{"compound": "low-density a-InGaZnO4 (ρ = 4.75 g/cm³)", "system": "Ga atom (neighbours O at 1.83, 1.89, 1.90, 2.02 and 2.12 Å; nearest metal Zn at 2.90 Å), pristine structure from quench run 6", "method": "r²SCAN", "remark": "not checked against measurements; a learned potential made the glass", "initial-state contribution to the Ga 1s binding energy shift from the average over Ga atoms in the defect-free film [eV]": -0.12}